Compound  System  Theory  Remark  Result
all-amorphous Hf0.5Zr0.5O2-on-SiO2 stack  Zr atom (bonded to 6 O at 2.03 to 2.44 Å; 2.1 Å from the defect's centre; 4.8 Å into the amorphous Hf0.5Zr0.5O2 from the other interface) at an O vacancy (charge 0; 5.6 Å into the amorphous Hf0.5Zr0.5O2 from the interface) in a stack  HSE06 ΔSCF  atoms' shifts narrowly missed their lab check; one small model of the interface; includes a wider rearrangement of the stack  Zr 3d core-level shift with respect to the mean binding energy in the interior of a-Hf0.5Zr0.5O2 without the defect -1.84 eV
amorphous ZrO2 on amorphous Al2O3  Zr atom (bonded to 6 O at 2.02 to 2.27 Å; 4.2 Å from the defect's centre; 4.9 Å into the amorphous ZrO2 from the interface) at interstitial H (charge +1; 2.4 Å into the amorphous ZrO2 from the interface) in a stack  r2SCAN ΔSCF on HSE06 geometries  atoms' shifts narrowly missed their lab check; one small model of the interface  Zr 3d chemical shift relative to the same atom in the absence of the defect 0.13 eV